[RPBE//rev-vdW-DF2] loss of one Cl atom from adsorbed Si₂Cl₆ to the Ni/Si-terminated NiSi(111) surface, leaving SiCl₂SiCl₃* and Cl* (remark: the reactant is unbound in this method, so this means little): reaction barrier measured from the adsorbed reactant = 0.88 eV
[rev-vdW-DF2] the reaction RuCp2* → Ru(cyclo[CCHCHCHCH])(Cp)* + H* on Ru(0001) precovered with 7.5 NH per nm², 1.59 nm² cell (remark: this method missed its lab check on clean surfaces' barriers): reaction barrier measured from the adsorbed reactant = 0.53 eV
[optB88-vdW//rev-vdW-DF2] reaction Ti(CH3)2Cp2* → Ti(cyclo[CCHCHCHCH])(CH3)2(Cp)* + H* on Si-terminated C54-TiSi2(111) (remark: the same calculation in rev-vdW-DF2 missed its lab check): reaction barrier measured from the adsorbed reactant = 1.14 eV, apparent activation barrier, referenced to the gas-phase reactant = 0.33 eV
[RPBE//rev-vdW-DF2] Co–ligand bond scission on Al/Co-terminated CoAl(110) (Co(cyclo[C(CHCH₃)CHCHCHCH])* → Co* + cyclo[C(CHCH₃)CHCHCHCH]*) (remark: the program warned about an electronic state; the barrier may be far too high, as the path may not begin at the reactant's lowest pose): reaction barrier measured from the adsorbed reactant = 1.03 eV